{"compound": "trigonal HgZn3S3Se", "space_group": "P3m1, #156", "system": "+3% [1-100] uniaxial strain", "method": "mBJ", "hole eff. mass (directional harmonic avg.) [m_e]": 0.648}
{"compound": "NbOCl3", "space_group": "P42/mnm", "system": "at 1.5 GPa", "method": "r2SCAN+D3(BJ)", "hole eff. mass (directional harmonic avg.) [m_e]": 1.499}
{"compound": "monoclinic GeSi2N4", "space_group": "P21/m, #11", "system": "+1% (010) biaxial strain", "method": "GFN1-xTB (tight binding)", "hole eff. mass (directional harmonic avg.) [m_e]": 2.131, "strain energy per atom [meV per atom]": 2.596, "mean biaxial stress (tension positive) [GPa]": 3.466}
{"compound": "M'-LuTaO4", "space_group": "P2/c", "method": "PBEsol", "hole eff. mass (directional harmonic avg.) [m_e]": 1.902}
{"compound": "tetragonal LaLuAl2O6", "space_group": "I-42m, #121", "method": "PBE+D4", "hole eff. mass (directional harmonic avg.) [m_e]": 1.046}
{"compound": "Ge2SbAsTe5", "space_group": "P3m1", "method": "revPBE", "remark": "doubtful: the gap is so narrow that the bands may be inverted", "hole eff. mass (directional harmonic avg.) [m_e]": 0.036}
{"compound": "In4Ga4P5As3", "space_group": "Cm", "method": "PBE", "remark": "doubtful: the gap is so narrow that the bands may be inverted", "hole eff. mass (directional harmonic avg.) [m_e]": 0.067}
{"compound": "rhombohedral InGaAl2O6", "space_group": "R3, #146", "system": "+3% [11-20] uniaxial strain", "method": "r²SCAN", "remark": "doubtful", "hole eff. mass (directional harmonic avg.) [m_e]": 1.685}